Ba3Hf/a-Al2O3 gate stack by r²SCAN (remark: a learned potential made the glass) → Φ_m of the separated electrode 2.33 eV
Al3In/a-ZrO2 gate stack by r²SCAN (remark: a learned potential made the glass) → Φ_m of the separated electrode 4.11 eV, work of adhesion W_ad for rigid separation 1.90 J m⁻²
Al3Os/a-HfO2 gate stack by r²SCAN (remark: a learned potential made the glass) → Φ_m of the separated electrode 4.06 eV, work of adhesion W_ad for rigid separation 2.20 J m⁻²
Al3Pd/a-HfO2 gate stack by r²SCAN (remark: a learned potential made the glass) → Φ_m of the separated electrode 4.13 eV, work of adhesion W_ad for rigid separation 2.02 J m⁻²